Formula, Symmetry, System, Functional, Remark, Result
the reaction N(CH3)2* → CH3NCH2* + H* on Mo/Si-terminated tetragonal MoSi2(110), -, -, rev-vdW-DF2, not checked against measurements, ΔrE for separately adsorbed species -0.34 eV
WC, P6̄m2, "isolated 0.71 nm thick (0001) slab, thickness 5 atomic layers, two W-terminated surfaces, plus an ordered top-side H adlayer, areal density 6.8 at./nm², T = 300 K, I ∥ [11̄00]", PBEsol on rescaled r2SCAN geometries, not checked against measurements, conductance per unit width in the ballistic limit (Fermi energy shifted by -0.2 eV) 5.90 G₀/nm; conductance per unit width in the ballistic limit (Fermi energy shifted by -0.1 eV) 6.47 G₀/nm; conductance per unit width in the ballistic limit (Fermi energy shifted by +0.1 eV) 6.50 G₀/nm; conductance per unit width in the ballistic limit (Fermi energy shifted by +0.2 eV) 6.05 G₀/nm
In-Ga-O in the amorphous phase (In:Ga at. ratio 2:1), -, "O atom (bonded to 4 In; 3.43 Å from the defect) at an O vacancy (charge 0; the missing O was bonded to 4 In; nearest metals In at 1.8 Å, In at 1.9 Å, In at 2.4 Å, In at 2.5 Å and Ga at 3.5 Å)", LAK on r2SCAN geometries, such values missed their lab check; a learned potential made the glass, nuclear quadrupole coupling constant C_Q of ¹⁷O 2.91 MHz
Ru₂Al₃, I4/mmm, "anti-site disordering, long-range order parameter S = 0.75 (S = 1 fully ordered, S = 0 fully random), ferromagnetic starting moments", DFT-PBEsol, relaxed without spin, DOS at EF 0.41 states/(eV atom); excess energy per atom over the defect-free crystal 0.178 eV atom⁻¹
aqueous oxidation of the Si-H bond of SiF3-H by peracetic acid with HF, -, "3 extra explicit H2O, preassociated etchant at 1 mol/L, multistep oxidation", ωB97M-V/C-PCM//B3LYP-D4, this method missed its lab check, ΔG of the product complex vs. separated reactants (25 °C) -465.4 kJ mol⁻¹
initially clean TiN(100) with 8.4 O atoms added per nm², -, "recoil ejection of TiO from the surface, collective outward-normal kick to TiO including bridging ligands, 1 Ti-N, 3 Ti-O and 1 O-Ti surface bonds, Ti 0.25 Å below the highest atom, 0.71 nm² cell, 0 K", RPBE on r2SCAN geometries, not checked against measurements, energy to remove a neutral TiO fragment to infinity without any relaxation 13.56 eV
the gas-phase protolysis B(CH3)(OH)2 + H2O → B(OH)3 + CH4, -, -, transition-state theory with Eckart tunneling on PBE0-D3(BJ)//ωB97X-D3(BJ), the same calculation in ωB97M-V missed its lab check on rates, log10 of the high-pressure-limit rate constant (cm³ molecule⁻¹ s⁻¹) at 100 °C -32.6; log10 of the high-pressure-limit rate constant (cm³ molecule⁻¹ s⁻¹) at 200 °C -28.7; log10 of the high-pressure-limit rate constant (cm³ molecule⁻¹ s⁻¹) at 300 °C -26.0; log10 of the high-pressure-limit rate constant (cm³ molecule⁻¹ s⁻¹) at 400 °C -24.1
hexagonal GaN, -, "S_{N}–Fe_{Ga}, charge 0, spin 2, about Cs symmetry, nucleus: Ga with 4 N at 1.92 to 1.97 Å, 2.88 Å from the atom with the most spin, mean of 2 alike", DFT-HSE06, -, ⁶⁹Ga quadrupole coupling constant 5.14 MHz; EFG asymmetry (Vxx − Vyy)/Vzz 0.17; spin density integrated over the atom's Voronoi cell 0.004 electrons; atomic s spin population ρs (PAW sphere) 0.001 electrons; integrated d spin density inside the atomic PAW sphere 0.003 electrons
amorphous In-Ga-Zn oxide (In:Ga:Zn = 3:1:1), -, "O atom (neighbours Zn at 1.91 Å (which has 4 O), Zn at 1.97 Å (3 O), In at 2.04 Å (4 O); 2.39 Å from the defect) at an O vacancy (charge 0; the missing O was bonded to 2 In and 2 Zn; nearest metals Zn at 1.6 Å, Zn at 1.8 Å, In at 1.8 Å, In at 2.5 Å and Zn at 3.7 Å)", LAK ΔSCF on r2SCAN geometries, not checked against measurements; a learned potential made the glass, O 1s core-level shift (CLS) from the mean O binding energy in the pristine film -0.45 eV
MgF₂(110) surface, -, "ligand transfer F* + SiCl(CH3)3 → Cl* + SiF(CH3)3, which hands Cl to a top Mg atom (originally bonded to 5 F), in-plane supercell area: 1.58 nm2", ωB97M-V//r2SCAN+rVV10, r2SCAN+rVV10 missed its lab check on barriers, energy barrier from the adsorbed state 0.94 eV; energy of the TS referenced to the separated reactants -0.08 eV; reverse reaction barrier with the products still adsorbed 0.63 eV
silicon–carbon bond rupture by F⁻ together with NH₄⁺ in water for the Si(OSiH₃)(OH)₂–CH₃ cluster representing a low-k organosilicate, -, "extra explicit H2O: 3, etchant: 1 mol/L, preassociated, mechanism: associative", ωB97M-V/C-PCM//B3LYP-D4, this method missed its lab check, activation free energy at 25 °C (largest rise from the reactants or any earlier minimum) 163.5 kJ mol⁻¹; log10(k_Eyring/s⁻¹) per bond at 25 °C with 1 mol/L pre-associated etchant -15.8
"interstitial Be impurity in hydrogenated silicon nitride dielectric (amorphous SiN:H, [H] = 20 at.%)", -, "charge state 0, averaged over cells", DD-PBE0 on r2SCAN geometries, "not checked against measurements; the glass is a bond-switching model; a lower path may be missing; may be too low, as a lower state was found; the guest binds to a flaw of the glass in some cells", energy barrier to migrate 10 Å from the most stable site 3.10 eV
Si-doped Σ5 (310)[001] symmetric tilt grain boundary of bcc Ta, -, 1 solute atom per 1.04 nm², DFT-r2SCAN, this method missed its lab check, "ΔE_seg for the most stable segregation site, bulk Ta substitutional reference (negative = attractive) -1.18 eV"
Pd(ads) on the MnP-type PdSi(001) surface (Si termination), -, "unreconstructed surface, lowest-energy termination", RPBE, the same calculation in r2SCAN missed its lab check on pure metals' adatoms; its lowest form is 2 × Si vacancy plus 2 × Si adatom plus Pd adatom; a lower path may exist; a lower form of the defect may exist; may depend on the cell's size; this ideal face wouldn't be stable in equilibrium, "activation energy for migration along [010] 1.28 eV; migration energy in the [010] direction referenced to the lowest metastable state on the path 1.05 eV; relative saddle energy (path ∥ [010], unreconstructed defect taken as zero) 0.67 eV; migration barrier perpendicular to [010] 1.54 eV; migration barrier across [010] relative to the lowest metastable state on the path 1.00 eV; transition-state energy relative to the unreconstructed defect for migration perpendicular to [010] 0.94 eV"
transition state of the gas-phase silylation Ni(dmap)2 + SiH2Cl2 → Ni(SiHCl2)(dmap) + Hdmap, -, "triplet path, step 2 of 2; Hdmap: 1-dimethylamino-2-propanol, dmap: 1-dimethylamino-2-propoxide", ωB97X-D3(BJ), -, length of the Ni–O bond that is cleaved in the reaction 2.11 Å; Ni-O MBO (bond broken on reaction) 0.72; length of the H–Si bond that is cleaved in the reaction 2.23 Å; H-Si MBO (bond broken on reaction) 0.32; r(Ni–Si) for the bond made in the reaction 3.13 Å; bond order (Mayer) of the Ni–Si bond formed on going from reactants to products 0.15
splitting of adsorbed CF into adsorbed carbon and fluorine atoms on the ruthenium (0001) surface already carrying 5.9 iodine atoms per square nanometer, -, periodic surface cell of 1.02 square nanometres, harmonic transition-state theory on r2SCAN+rVV10//rev-vdW-DF2, the same calculation in rev-vdW-DF2 missed its lab check on clean surfaces' barriers, "log10 of the forward rate constant in s⁻¹ at 200 °C 1.5; log10 of the forward rate constant in s⁻¹ at 300 °C 3.5; log10 of the forward rate constant in s⁻¹ at 400 °C 5.0; lg(k_rev/s⁻¹) at 300 °C, site-normalised, unit coverages 0.6"
bare Ni(111), -, "ordered monolayer of the thiol C8H18S (R-SH → RS* + ½ H2, R = octyl)", rev-vdW-DF2, this kind of calculation missed its lab check, "packing density with the lowest energy per molecule among 3.85, 4.81 and 5.5 5.50 molecules/nm²"
N2 adsorbed on a free monolayer of WS2, -, "coverage 0.72 per nm², intact", rev-vdW-DF2//r2SCAN+rVV10, not checked against measurements, "electronic adsorption energy ΔE_ads, exothermic negative -0.09 eV"
H at an interstitial site in amorphous In-Sn-Zn oxide (In:Sn:Zn = 1:1:1 at. ratio), -, "charge: -1, species: hydroxyl, metal neighbors of O: Sn 2.08 Å, Zn 2.19 Å, In 2.40 Å, H to next O: 1.7 Å", DFT-r2SCAN, a learned potential made the glass; this method's wavenumbers just missed their lab check, "ω(O-H), harmonic stretch 3086 cm-1; O–H distance 0.998 Å; net charge on H by Bader partitioning 0.64 e"
activated complex for nitrogen diffusion into the (110) face of RuAl terminated by aluminum and ruthenium, -, "N overlayer of 5.3 nm⁻² (4/cell), least-bound adatom between its lowest-energy sites at depth ≤ 2.15 Å and at 2.15–4.3 Å, the rest remaining on the surface", rev-vdW-DF2, -, lower of the two N vibrational frequencies perpendicular to the path (host atoms fixed) 371 cm-1; frozen-host vibration frequency of the nitrogen atom for the harder of its two modes transverse to the path 752 cm-1
Pd, Fm3̄m, under [111] uniaxial tensile stress, DFT-r2SCAN, "not checked against measurements; a lower, probably false magnetic state was set aside; approximate; only a few wavevectors were tested", "ideal strength (true stress, limited by elastic instability) 11.9 GPa; critical engineering tensile strain εc for the first lattice instability 8.0 %"
OH-terminated wurtzite ZnO(0001) (5.6 bridging OH nm⁻²), -, "those unreacted O-H bonds that were held in place (3 per cell) around the step O-H* + MoO2Cl2 → O-MoO2Cl* + HCl, slab model with a cell area of 1.1 nm²", finite-field PBEsol, not checked against measurements; the slab has an unscreened polarization field; each bond is taken as a local mode, total stretching-mode intensity IIR before the reaction step (surface-normal field) 5 km/mol
gaseous SnFI3, -, name: fluorotriiodotin, binary-encounter-Bethe (BEB) theory on G0W0 levels//ωB97X-D3(BJ), not checked against measurements, total ionisation cross section σ_ion for 12 eV electrons 1.59 Å²; total ionisation cross section σ_ion for 15 eV electrons 5.22 Å²; total ionisation cross section σ_ion for 20 eV electrons 10.3 Å²; total ionisation cross section σ_ion for 30 eV electrons 16.2 Å²; total ionisation cross section σ_ion for 50 eV electrons 19.8 Å²; total ionisation cross section σ_ion for 70 eV electrons 19.8 Å²
"PH₃ adsorbed on Ge(100)-(2×1) with one SH and one H per dimer, all SH on the same side of the row", -, "intact molecule, surface coverage 0.78 nm^-2", r2SCAN+rVV10, -, shortest nonbonded distance from P of the adsorbed species to Ge of the substrate surface 3.70 Å; largest change in phosphorus-hydrogen bond length on adsorption -0.001 Å
CdTe, F-43m, "cleavage on the (100) plane, cut between atomic planes 1.64 Å apart, with Te outermost on one side and Cd on the other", DFT-r2SCAN, on a k-mesh that may miss the band edges, calculated band-gap energy at an unrelaxed cleavage opening of 1.05 Å 0.00 eV; calculated band-gap energy at an unrelaxed cleavage opening of 1.4 Å 0.00 eV; calculated band-gap energy at an unrelaxed cleavage opening of 1.9 Å 0.00 eV; calculated band-gap energy at an unrelaxed cleavage opening of 2.6 Å 0.00 eV; calculated band-gap energy at an unrelaxed cleavage opening of 3.6 Å 0.00 eV
4H-SiC, -, "P_{C}–Al_{Si}, energetically preferred configuration in each charge state", DFT-r2SCAN, not checked against measurements, "relaxation volume ΔV_rel of the 0 charge state 14.8 Å³; slope of the defect formation energy versus biaxial strain in the (001) plane (tensile positive) for charge state 0 -415 meV/%; strain coefficient of the formation energy for uniaxial stress along [100], tension positive, charge state q = 0 -166 meV/%"
amorphous InGaZnO4 with 6.9 OH per nm², -, "band of the Al-O stretch of OH bonded to Al and Zn (mixed with the Al-O stretch of OH bonded to Al and In; one mode per cell) at the reacting site after the step O-AlCl2* + H2O → O-AlCl(OH)* + HCl (earlier: AlCl3 monomer binds at O-H and loses Cl as HCl), 1.2 nm² cell", DFT-PBEsol, "not checked against measurements; one small patch, and a learned potential made the glass; the product may have lower forms; rough, from few k-points", in-plane IR intensity per cell (x + y) 110 km/mol
gaseous VCpF, -, name: (cyclopentadienyl)fluorovanadium, ωB97M-V//ωB97X-D3(BJ), not checked against measurements; a ground state's spin is unsure; the ion is at best metastable, E(neutral) − E(anion) at the anion's equilibrium geometry 0.21 eV
B1 MgO, -, "Ti_{Mg} defect, charge 0, spin 1, about C2h symmetry, nucleus: O with 5 Mg at 2.07 to 2.12 Å and 1 Ti at 2.14 Å, 2.14 Å from the atom with the most spin, mean of 4 alike", DFT-HSE06, -, Fermi contact hyperfine coupling a_iso of ¹⁷O 1.16 MHz; anisotropic ¹⁷O hyperfine coupling constant b (A∥ = a + 2b) -1.84 MHz; oxygen-17 quadrupole coupling constant (QCC) 0.49 MHz; EFG asymmetry (Vxx − Vyy)/Vzz 0.87; spin density integrated over the atom's Voronoi cell 0.034 electrons; local p-channel spin population (PAW-sphere projection) 0.005 electrons
bare C-type In₂O₃(111), -, "band of the In-O stretch of O bonded to Hf and three In (mixed with the In-O stretch of O bonded to Hf and two In; symmetric Hf-Cl stretch of Cl bonded to Hf; one mode per cell) at the reacting site after the step HfCl4 → HfCl3* + Cl*, slab model with a cell area of 1.8 nm²", DFT-PBEsol, "such values missed their lab check in r2SCAN+rVV10; the product may have lower forms; less sure, as it couples to atoms that were held", harmonic wavenumber 361 cm-1
elementary step CCO* + * → C2* + O* on Rh(100), -, -, harmonic transition-state theory on r2SCAN+rVV10//rev-vdW-DF2, the same calculation in rev-vdW-DF2 missed its lab check on barriers, "log10 of the forward rate constant in s⁻¹ at 200 °C -14.1; log10 of the forward rate constant in s⁻¹ at 300 °C -9.6; log10 of the forward rate constant in s⁻¹ at 400 °C -6.4; lg(k_rev/s⁻¹) at 300 °C, site-normalised, unit coverages -2.9"
clean monoclinic ZrO₂(1̄11) surface, -, "surface O atom (bonded to H and 2 Zr; 0.1 Å above the adsorbate-free surface's top heavy atom) beside reacted H2Se (split into HSe (on Zr) and H (on O)), at a coverage of 0.75/nm²", PBEsol ΔSCF on r2SCAN+rVV10 geometries, "its lab check passed, but had no case like this; other products may be lower", binding energy Eb of the oxygen 1s level with respect to the vacuum level of the surface without adsorbates (calibrated to one measured line) 536.74 eV; ΔEB(O 1s) relative to the substrate line 1.40 eV